At the GGA-PBE level, a nanosheet of LiAlBr4 (in the unit cell of LiAlCl4) shows an E_vac − E_CBM of 3.51 eV. According to HSE06@PBE, a sheet of AsP has an E_vac − E_CBM of 3.64 eV. At the rSCAN level, a nanosheet of Bi3SbS6 (remark: doubtful) shows an E_vac − E_CBM of 5.29 eV. According to WC, a nanosheet of GeSSe (strained +4% along both in-plane axes) (remark: doubtful) has an E_vac − E_CBM of 6.41 eV. At the GGA-PBE level, a nanosheet of SnSb2Te4 shows an E_vac − E_CBM of 4.29 eV. According to HSE06@PBE, a sheet of Mo2SeS3 (+2.4% uniaxial strain along a shortest lattice vector) (remark: doubtful) has an E_vac − E_CBM of 3.52 eV. According to SCAN, a nanosheet of SnI2 has an E_vac − E_CBM of 3.70 eV. According to LDA, a nanosheet of ZrS2 (in the unit cell of SnS2) has an E_vac − E_CBM of 5.52 eV.